DFT results

When NbTiS3Te (P3m1) is calculated with PBE+D3(BJ), the formation energy is -1.06 eV per atom.
We ran r²SCAN+D3(BJ) on B2NP (Amm2) and found that its formation energy is -0.27 eV per atom.
We ran DFT (PBEsol) on Sc2Y2AlN5 (scandium yttrium aluminum nitride) (C2/m) and found that its formation energy is -1.72 eV per atom.
We ran PET-OMat-S (machine-learned potential) on CoRhNi2Cu2 intermetallic (Pmm2) and found that its formation energy is 0.09 eV per atom.